Computed values

cubic RhCoCuAl (space group F-43m)
functional: GGA-PBE
density of states within about 0.2 eV of the Fermi energy: 1.054 states/eV per atom
average v_F: 2.401 10⁵ m/s
spin polarization ratio near the Fermi energy: -76.83 %
maximum local spin moment: 0.997 Bohr magnetons